When LaRu2B2 (space group I4/mmm) is calculated with DFT-r2SCAN, the interband ε2 (0.5 eV) is 13, the interband ε2 (0.75 eV) is 8.6, the interband ε2 (1 eV) is 6.4, the interband ε2 (1.25 eV) is 8.6, the interband ε2 (1.5 eV) is 11 and the interband ε2 (2 eV) is 13. When LiTi3S6 (space group P-3m1) is calculated with r2SCAN+rVV10, the mean Bader charge (Li) is 0.89 e, the mean Bader charge (Ti) is 1.81 e and the mean Bader charge (S) is -1.05 e. When V5S4 (space group I4/m) is calculated with DFT-r2SCAN, the states at the Fermi level per eV per atom of its element (V 3d) is 0.43 and the states at the Fermi level per eV per atom of its element (S 3p) is 0.069. When C9H12N2O5 (space group P21) is calculated with r2SCAN+rVV10, the nearest neighbours (H–O) is 0.97 Å, the nearest neighbours (H–N) is 1.02 Å, the nearest neighbours (C–H) is 1.09 Å, the nearest neighbours (C–O) is 1.22 Å and the nearest neighbours (C–C) is 1.50 Å. When NiPd6Pt (space group P4/mmm) is calculated with DFT-r2SCAN, the site moments (Ni) is 1.15 μB and the site moments (Pt) is 0.32 μB. When Rb3Cr2SnBr9 (space group P-3m1) is calculated with r2SCAN+U+rVV10, the formation energy is -1.3 eV/atom. We ran DFT-r2SCAN on Ni2RhTe4 (space group P-1) and found that its electrons per atom (filled shells, Te 5p) is 4.2 and its band centre from the Fermi level (filled shells, Te 5p) is -3.87 eV. When UTiI6 (space group C2/m) is calculated with r2SCAN+U+rVV10 shifted to the HSE06 gap, the refractive index at 589 nm (at 4° from c) is 1.07, the refractive index at 589 nm (at 30° from b) is 2.21 and the refractive index at 589 nm (at 30° from a) is 2.22. When C6H18MgN4O12S2 (space group P-1) is calculated with r2SCAN+rVV10, the electron mass (at 8° from c) is 3.8 m_e and the electron mass (at 12° from the normal to the bc plane) is 7.7 m_e. When MgTaPt6 (space group P4/mmm) is calculated with DFT-r2SCAN, the mean Bader basin volume (Mg) is 5.1 Å³, the mean Bader basin volume (Ta) is 11.4 Å³ and the mean Bader basin volume (Pt) is 17.8 Å³. We ran DFT-r2SCAN on Mg2Pd2Zn15 (space group R-3m) and found that its field gradient Vzz (Mg) is -0.47 ×10²¹ V/m², its field gradient's asymmetry (Mg) is 0.00, its quadrupole coupling size (Mg) is 2.24 MHz, its highest NQR line (Mg) is 0.672 MHz, its field gradient Vzz (Pd) is 0.57 ×10²¹ V/m² and its field gradient's asymmetry (Pd) is 0.00. We ran DFT-r2SCAN on LaMgCdGe2 (space group I-4m2) and found that its states at the Fermi level is 0.43 per eV per atom.